At the r2SCAN+rVV10 level, AlSiS3 [P-31m, no. 162] shows a computed Eg of 2.54 eV.
At the DFT-HSE06 level, KAu2P [P4/nmm, no. 129] shows a computed Eg of 0.54 eV.